Simulation summary

ordered Mg0.5Zn2.5Pd2 in P4/mmm | r2SCAN meta-GGA | bare intraband plasma frequency ħω_p: 5.99 eV | smallest principal Drude plasma energy ħω_p: 5.07 eV | lowest plasmon energy: 11.90 eV | localized surface plasmon resonance quality factor −ε1/ε2 at 633 nm: 1.2 | percentage of solar radiation absorbed by an opaque slab: 27 % | visible light transmittance of a 10 nm film: 36 %
ordered Ba0.5Ca0.5AuSn in P-3m1 | r2SCAN meta-GGA | bare intraband plasma frequency ħω_p: 3.52 eV | smallest principal Drude plasma energy ħω_p: 2.96 eV | lowest plasmon energy: 10.95 eV | percentage of solar radiation absorbed by an opaque slab: 51 % | visible light transmittance of a 10 nm film: 24 % | width of the hyperbolic region: 0.00 eV
BaPdSi4 in C2/m | r2SCAN meta-GGA | bare intraband plasma frequency ħω_p: 2.67 eV | smallest principal Drude plasma energy ħω_p: 1.61 eV | lowest plasmon energy: 13.16 eV | percentage of solar radiation absorbed by an opaque slab: 48 % | visible light transmittance of a 10 nm film: 22 % | width of the hyperbolic region: 0.00 eV
Y3SnSe2 in C2/c | r²SCAN+rVV10 | bare intraband plasma frequency ħω_p: 3.70 eV | lowest plasmon energy: 15.07 eV | percentage of solar radiation absorbed by an opaque slab: 60 % | visible light transmittance of a 10 nm film: 42 % | width of the hyperbolic region: 0.00 eV | mean ε2 over 800–2500 nm (interband only, no Drude term): 6.9
CoPd6Cu in P4/mmm | r2SCAN meta-GGA | bare intraband plasma frequency ħω_p: 6.05 eV | smallest principal Drude plasma energy ħω_p: 5.65 eV | lowest plasmon energy: 7.70 eV | localized surface plasmon resonance quality factor −ε1/ε2 at 633 nm: 0.74 | percentage of solar radiation absorbed by an opaque slab: 28 % | visible light transmittance of a 10 nm film: 22 %
MgCu2Au in Pmmn | r2SCAN meta-GGA | bare intraband plasma frequency ħω_p: 7.59 eV | smallest principal Drude plasma energy ħω_p: 7.15 eV | localized surface plasmon resonance quality factor −ε1/ε2 at 633 nm: 1.6 | percentage of solar radiation absorbed by an opaque slab: 20 % | visible light transmittance of a 10 nm film: 38 % | width of the hyperbolic region: 0.00 eV
Sc3PS2 in P-3m1 | r2SCAN meta-GGA | bare intraband plasma frequency ħω_p: 5.59 eV | lowest plasmon energy: 1.87 eV | energy width of the transparent range above the plasmon: 0.00 eV | percentage of solar radiation absorbed by an opaque slab: 46 % | visible light transmittance of a 10 nm film: 72 % | width of the hyperbolic region: 0.00 eV
Zn6Ga8Al in P-31m | r2SCAN meta-GGA | bare intraband plasma frequency ħω_p: 8.71 eV | smallest principal Drude plasma energy ħω_p: 7.82 eV | lowest plasmon energy: 13.14 eV | localized surface plasmon resonance quality factor −ε1/ε2 at 633 nm: 1.3 | percentage of solar radiation absorbed by an opaque slab: 14 % | visible light transmittance of a 10 nm film: 11 %
ScMgGaSn in Pmmm | r2SCAN meta-GGA | bare intraband plasma frequency ħω_p: 5.78 eV | smallest principal Drude plasma energy ħω_p: 5.66 eV | lowest plasmon energy: 14.02 eV | localized surface plasmon resonance quality factor −ε1/ε2 at 633 nm: 0.35 | percentage of solar radiation absorbed by an opaque slab: 35 % | visible light transmittance of a 10 nm film: 19 %
TaPd2Cu in I4/mmm | r2SCAN meta-GGA | bare intraband plasma frequency ħω_p: 2.99 eV | smallest principal Drude plasma energy ħω_p: 2.56 eV | lowest plasmon energy: 13.38 eV | percentage of solar radiation absorbed by an opaque slab: 47 % | visible light transmittance of a 10 nm film: 18 % | width of the hyperbolic region: 0.00 eV
MgHf3N in Cmcm | r2SCAN meta-GGA | bare intraband plasma frequency ħω_p: 3.18 eV | smallest principal Drude plasma energy ħω_p: 1.83 eV | lowest plasmon energy: 15.39 eV | percentage of solar radiation absorbed by an opaque slab: 48 % | visible light transmittance of a 10 nm film: 25 % | width of the hyperbolic region: 0.00 eV
MgMnRu2 in P4/mmm | r2SCAN meta-GGA | bare intraband plasma frequency ħω_p: 5.16 eV | smallest principal Drude plasma energy ħω_p: 3.10 eV | lowest plasmon energy: 14.82 eV | localized surface plasmon resonance quality factor −ε1/ε2 at 633 nm: 0.06 | percentage of solar radiation absorbed by an opaque slab: 35 % | visible light transmittance of a 10 nm film: 15 %
LiPtAl2 in Fm-3m | r2SCAN meta-GGA | bare intraband plasma frequency ħω_p: 7.14 eV | lowest plasmon energy: 2.28 eV | energy width of the transparent range above the plasmon: 0.24 eV | localized surface plasmon resonance quality factor −ε1/ε2 at 633 nm: 3.6 | percentage of solar radiation absorbed by an opaque slab: 30 % | visible light transmittance of a 10 nm film: 85 %
YIrPO in P4/nmm | r2SCAN meta-GGA | bare intraband plasma frequency ħω_p: 3.67 eV | smallest principal Drude plasma energy ħω_p: 0.64 eV | lowest plasmon energy: 4.63 eV | interband transition threshold: 0.57 eV | energy width of the transparent range above the plasmon: 0.00 eV | percentage of solar radiation absorbed by an opaque slab: 63 %
Ta3Ru4Sn in Pmmm | r2SCAN meta-GGA | bare intraband plasma frequency ħω_p: 4.38 eV | smallest principal Drude plasma energy ħω_p: 2.33 eV | lowest plasmon energy: 23.21 eV | percentage of solar radiation absorbed by an opaque slab: 45 % | visible light transmittance of a 10 nm film: 14 % | width of the hyperbolic region: 0.36 eV
V2Rh3Zn in P4/mmm | r2SCAN meta-GGA | bare intraband plasma frequency ħω_p: 4.74 eV | smallest principal Drude plasma energy ħω_p: 3.61 eV | lowest plasmon energy: 12.08 eV | localized surface plasmon resonance quality factor −ε1/ε2 at 633 nm: 0.13 | percentage of solar radiation absorbed by an opaque slab: 35 % | visible light transmittance of a 10 nm film: 13 %